Task: estimate the Boltzmann equation in PET-MAD, on a structure that the potential relaxed and DFT didn't result for tetragonal BePd2S3 (P-4m2, tetragonal) (temperature: 300).
Answer: average phonon thermal conductivity at 300 K from Boltzmann transport with an ML potential 27.69 W/m·K, BTE-calculated κ_latt in the direction of easiest heat flow at 300 K (ML interatomic potential) 37.17 W/m·K, smallest eigenvalue of κ_lat (ML potential, phonon BTE, T = 300 K) 8.74 W/m·K, lattice thermal conductivity anisotropy ratio κ_max/κ_min at 300 K (BTE, machine-learned potential) 4.25, mean lattice contribution to the thermal conductivity at 300 K with all elements monoisotopic (Boltzmann equation, machine-learnt potential) 30.35 W/m·K and MLIP-BTE average phonon linewidth normalized by frequency at 300 K 0.35 %

Q: What does Boltzmann equation in PET-MAD, on a structure that the potential relaxed and DFT didn't give for orthorhombic CdInGaSnP4 (P222, orthorhombic) (temperature: 300)?
A: The average phonon thermal conductivity at 300 K from Boltzmann transport with an ML potential is 24.21 W/m·K, the BTE-calculated κ_latt in the direction of easiest heat flow at 300 K (ML interatomic potential) is 24.55 W/m·K, the smallest eigenvalue of κ_lat (ML potential, phonon BTE, T = 300 K) is 23.97 W/m·K, the lattice thermal conductivity anisotropy ratio κ_max/κ_min at 300 K (BTE, machine-learned potential) is 1.02, the mean lattice contribution to the thermal conductivity at 300 K with all elements monoisotopic (Boltzmann equation, machine-learnt potential) is 26.27 W/m·K and the MLIP-BTE average phonon linewidth normalized by frequency at 300 K is 0.37 %.

Task: estimate the Boltzmann equation in PET-MAD, on a structure that the potential relaxed and DFT didn't result for La2ThO4S (R-3m) (temperature: 300).
Answer: average phonon thermal conductivity at 300 K from Boltzmann transport with an ML potential 6.43 W/m·K, BTE-calculated κ_latt in the direction of easiest heat flow at 300 K (ML interatomic potential) 7.68 W/m·K, smallest eigenvalue of κ_lat (ML potential, phonon BTE, T = 300 K) 3.94 W/m·K, lattice thermal conductivity anisotropy ratio κ_max/κ_min at 300 K (BTE, machine-learned potential) 1.95, mean lattice contribution to the thermal conductivity at 300 K with all elements monoisotopic (Boltzmann equation, machine-learnt potential) 6.44 W/m·K and MLIP-BTE average phonon linewidth normalized by frequency at 300 K 2.00 %

Q: What does Boltzmann equation in PET-MAD, on a structure that the potential relaxed and DFT didn't give for YNb3O6 (R32) (temperature: 300)?
A: The average phonon thermal conductivity at 300 K from Boltzmann transport with an ML potential is 28.52 W/m·K, the BTE-calculated κ_latt in the direction of easiest heat flow at 300 K (ML interatomic potential) is 33.58 W/m·K, the smallest eigenvalue of κ_lat (ML potential, phonon BTE, T = 300 K) is 18.40 W/m·K, the lattice thermal conductivity anisotropy ratio κ_max/κ_min at 300 K (BTE, machine-learned potential) is 1.82, the mean lattice contribution to the thermal conductivity at 300 K with all elements monoisotopic (Boltzmann equation, machine-learnt potential) is 28.55 W/m·K and the MLIP-BTE average phonon linewidth normalized by frequency at 300 K is 0.45 %.